Simulation summary

[optB86b-vdW] Au1 Br2 Cl2 K2 (Cmmm, orthorhombic), (001)-plane biaxial strain: -1.5%: V/N = 29.8 Å^3/atom
[r2SCAN+D3(BJ)] tellurium disulfide (R-3m, rhombohedral), (0001)-plane biaxial strain: -1%: V/N = 24.6 Å^3/atom
[MACE-MPA-0 (machine-learned potential)] Hf1 Mg1 Sc1 (P4/nmm, tetragonal): E_form = -0.02 eV/atom
[HSE] Lu2 Ni3 Ru1 (R-3m, rhombohedral): lowest ω_opt(Γ) (< 0 if imaginary) = 94.12 1/cm
[GGA-PBEsol] Co1 Fe2 Pd3 (P2/m, monoclinic): V/N = 13.0 Å^3/atom
[MACE-MPA-0 (machine-learned potential)] Ag1 Cd1 Li1 Se3 Si1 Te1 (P1, triclinic): lowest ω_opt(Γ) (< 0 if imaginary) = 37.24 1/cm
[r²SCAN] Cu2CdSnTe4 (I-42m): E_form = -0.27 eV/atom
[r²SCAN] AuSb (Fm-3m): electronic DOS in a window of about ±0.2 eV centered on the Fermi energy = 0.470 states/eV per atom, average electron speed at the Fermi level = 13.17 10⁵ m/s, direction-averaged Drude plasma frequency = 9.961 eV, directionally averaged resistivity–mean free path product = 6.991 10⁻¹⁶ Ω m²
[GGA-PBEsol] In1 N1 Sc2 (P63/mmc, hexagonal), at the lattice parameters of Y2InN: phonon-limited basal-plane resistivity at 300 K = 31.60 uOhm cm, phonon contribution to the c-axis resistivity at 300 K = 171.3 uOhm cm, electron-phonon coupling constant λ = 0.514, electron mean free path at 300 K = 3.583 nm
[r²SCAN] Pt5 V1 (Cmmm, orthorhombic): V/N = 14.9 Å^3/atom
[GGA-PBEsol] BiInO3 (R3c) (remark: without LO-TO splitting): highest Γ-point phonon frequency = 587 1/cm
[SevenNet-l3i5 (machine-learned potential)] Mg6NPSb2 (Fm-3m): polycrystalline longitudinal sound velocity = 5.044 km/s, polycrystalline shear wave velocity = 2.845 km/s, Debye temperature ΘD from the average sound velocity = 348.2 K
[GGA-PBEsol] Mg1 O8 Zn7 (P3m1, trigonal): lowest ω_opt(Γ) (< 0 if imaginary) = 86.43 1/cm
[PBE0] α-magnesium antimonide: calculated bandgap = 1.18 eV; vs lab value: band gap 0.82 eV (α, 298 K)
[PBEsol+SOC] Al1 H1 I1 (Immm, orthorhombic) (remark: doubtful: it includes the strain energy of another functional's geometry): E_form = -0.03 eV/atom
[HSE] Ge5 S5 Sn1 Te1 (P3m1, trigonal) (remark: doubtful: it relaxed to a cell whose proportions differ from the given one's by over 8%): lowest ω_opt(Γ) (< 0 if imaginary) = -51.35 1/cm